Computed values

tetragonal Pd-Pb compound PdPb2(101) [#140], 6.7 Å thin film; PET-OMat-S (machine-learned potential); surface energy σ 0.48 J/m^2
monoclinic TiSnS2Se2 [#10], nanosheet, 2 layers thick; PBE+D3(BJ); average nearest-neighbor distance 2.519 Å; vertical height h between the lowest and highest atoms 9.159 Å; average interlayer distance d 5.895 Å
trigonal GaAlNAs [#156], magnesium incorporated on the gallium sublattice (Mg_Ga) (3-fold site), dopant: Mg, 12.5%; PBE; electronic density of states near the Fermi level (within about 0.4 eV) 0.091 states/eV per atom
rhombohedral W-Mo compound WMo6 [#148]; PBE; calculated energy band gap 0.00 eV
rhombohedral PbSiGe2(11-20) [#160], 12.7 Å thin film; PBE; electronic density of states near the Fermi level (within about 0.2 eV) 0.307 states/eV per atom
δ-HfN(001), 6.8 Å thin film; PBEsol (remark: doubtful: it includes the strain energy of another functional's geometry); surface energy σ 1.89 J/m^2
trigonal ordered GaSe0.75S0.25 [#156], mercury incorporated on the gallium sublattice (Hg_Ga) (site 1 of 4), site fraction 1/16; PBE+D3(BJ); lattice parameter a 3.767 Å; c lattice constant 15.66 Å; mean dopant–neighbour distance over the 4 closest atoms 2.570 Å; volumetric strain based on volume per atom -0.090 %
orthorhombic ordered W0.5Mo0.5Si2 [#65], neutral antisite tungsten on the molybdenum sublattice (W_Mo), 36-atom supercell, elemental reference states; SevenNet-l3i5 (machine-learned potential); ΔEf 0.50 eV